| Compound | Case | Method | Remark | Result |
|---|---|---|---|---|
| β-silicon nitride | oxygen interstitial, spin state with total moment 1 μB for defect charge -1 and 0 μB for defect charge -2 | HISS | one charge is never the lowest (negative U) | mass-weighted lattice relaxation ΔQ between the -1 and -2 charge states 6.70 amu^½ Å; peak atomic displacement for the -1/-2 charge-state pair 0.85 Å |
| 4H-silicon carbide | iridium-for-silicon substitution, Si(h) site, total magnetization 1 μ_B (q = 0) and 2 μ_B (q = -1) | HSE | - | mass-weighted lattice relaxation ΔQ between the 0 and -1 charge states 0.70 amu^½ Å; peak atomic displacement for the 0/-1 charge-state pair 0.07 Å |
| m-hafnium oxide | carbon-for-oxygen substitution, O site surrounded by 3 Hf atoms averaging 2.08 Å away, m_tot(q = +6) = 0 μB, m_tot(q = +5) = 1 μB | HSE | it has rearranged away from the named sites; one charge is never the lowest (negative U); an unsure charge correction | mass-weighted lattice relaxation ΔQ between the +6 and +5 charge states 3.32 amu^½ Å; peak atomic displacement for the +6/+5 charge-state pair 0.26 Å |
| GaN (gallium nitride) | ruthenium interstitial, spin state with total moment 0 μB for defect charge +2 and 1 μB for defect charge +1 | HSE | one charge is never the lowest (negative U) | mass-weighted lattice relaxation ΔQ between the +2 and +1 charge states 2.63 amu^½ Å; peak atomic displacement for the +2/+1 charge-state pair 0.20 Å |
| Si (silicon) | sulfur-nitrogen pair (S_Si–Nᵢ), spin state with total moment 0 μB for defect charge +1 and 1 μB for defect charge 0 | HSE | depends on the cell's size | mass-weighted lattice relaxation ΔQ between the +1 and 0 charge states 0.54 amu^½ Å; peak atomic displacement for the +1/0 charge-state pair 0.04 Å |
| alpha-quartz silica | arsenic-hydrogen pair (As_Si–Hᵢ), total magnetic moment 1 μB for q = +1 and 0 μB for q = 0, metastable configuration at q = 0 | HISS | one charge is never the lowest (negative U) | mass-weighted lattice relaxation ΔQ between the +1 and 0 charge states 4.94 amu^½ Å; peak atomic displacement for the +1/0 charge-state pair 0.48 Å |
| alpha-alumina | cobalt interstitial, spin state with total moment 3 μB for defect charge +2 and 2 μB for defect charge +1 | DD-r²SCAN | - | mass-weighted lattice relaxation ΔQ between the +2 and +1 charge states 1.13 amu^½ Å; peak atomic displacement for the +2/+1 charge-state pair 0.08 Å |